Calculated properties

- LiCsCl<sub>2</sub>F<sub>8</sub> (No. 12): r2SCAN shifted to the HSE06 gap direct optical absorption onset E<sub>onset</sub> at 1 μm⁻¹ 5.35 eV, calculated onset–gap separation (E<sub>onset</sub> − E<sub>gap</sub>) 0.11 eV, direct optical absorption onset E<sub>onset</sub> at 10 μm⁻¹ 6.08 eV, optical absorption coefficient for vertical transitions at a wavelength of 589 nm 0.00 per μm, theoretical maximum power conversion efficiency of a 0.5 μm thick solar cell from direct absorption 0.0 %
- Ga<sub>3</sub>Sr<sub>2</sub>Ge (No. 25): DFT (r2SCAN) width of the hyperbolic region 0.00 eV, average interband dielectric loss factor ε″ over the 800–2500 nm band 9.9
- Cs2Au3H6 (C2/m): DFT (r2SCAN) T<sub>lum</sub> (film thickness 10 nm) 89 %, width of the hyperbolic region 1.14 eV, average interband dielectric loss factor ε″ over the 800–2500 nm band 0.02
- Mn<sub>3</sub>Pr<sub>2</sub>Sb<sub>4</sub>S<sub>12</sub> (No. 2): DFT (r2SCAN) (remark: 4f levels left out) calculated band gap E<sub>g</sub> 1.2 eV
- InAg<sub>2</sub>PdMg<sub>4</sub> (No. 166): DFT (r2SCAN) K<sub>0</sub> 69 GPa
- C10H20I8S4 (P-1): r2SCAN+rVV10 electron effective mass m* 7.50 mₑ
- Ti<sub>8</sub>BaS<sub>16</sub> (No. 164): r2SCAN+rVV10 Bader volume averaged over Ba sites 29.8 Å^3, Bader volume averaged over Ti sites 8.8 Å^3, Bader volume averaged over S sites 26.2 Å^3
- ThY<sub>2</sub>Rb<sub>3</sub>S<sub>6</sub> (No. 12): r2SCAN+rVV10 optical absorption per unit volume of a small spherical particle in water between 400 and 700 nm 1.4 μm²/μm³, optical absorption per unit volume of a small spherical particle in water between 700 and 1350 nm 5.3 μm²/μm³
- Ba<sub>3</sub>NCl<sub>3</sub> (No. 12): r2SCAN+rVV10 number of electrons in occupied 5p states per Ba atom 6.0, mean energy of the filled barium 5p states measured from the valence band edge -12.56 eV, number of electrons in occupied 2p states per N atom 4.7, mean energy of the filled nitrogen 2p states measured from the valence band edge -0.23 eV, number of electrons in occupied 3p states per Cl atom 5.7, mean energy of the filled chlorine 3p states measured from the valence band edge -4.15 eV
- C<sub>6</sub>H<sub>8</sub>BKN<sub>4</sub> (No. 36): r2SCAN+rVV10 shear modulus G 5.8 GPa, E-modulus 15.0 GPa, negative ratio of transverse to axial strain 0.29, mass per unit volume 1.48 g/cc, incompressibility K 11.7 GPa, universal anisotropy index A^U 0.91
- TbCe<sub>3</sub>La<sub>4</sub>N<sub>8</sub> (No. 166): DFT (r2SCAN) average volume per atom 17 Å³/atom
- V<sub>3</sub>O<sub>5</sub>F (No. 7): r2SCAN+U shifted to the HSE06 gap index of refraction at 589 nm for light polarized 8° from the c-axis 2.73, RI at 589 nm (almost normal to the bc plane) 3.24, index of refraction for b-polarized light (589 nm) 3.28